Simulation summary

Within HSE06@PBE, BaCaHf₂O₆ [#121] is found to have a calculated bandgap energy of 5.90 eV.
Sn₂CS₂ [#139] was studied in HSE, where its calculated bandgap energy equals 0.00 eV.